compound & system & theory & modulus of the imaginary frequency ω‡ [cm-1] & Hirshfeld charge of the first reactant fragment [e] \\
\hline
the transition state of the gas-phase oxidative addition Ir(Me-amd)(CO)2 + SiH4 → IrH(Me-amd)(SiH3)(CO)2 & singlet path; Me-amd: N,N'-dimethylacetamidinate & ωB97X-D3(BJ) & 179 & 0.03 \\
transition state for gas-phase oxidative addition of H2 to Ir(CH2CHCH2)(CO)2 to give IrH2(CH2CHCH2)(CO)2 & step 1 of the 2-step path with 2S+1 = 1 & ωB97X-D3(BJ) & 203 & -0.04 \\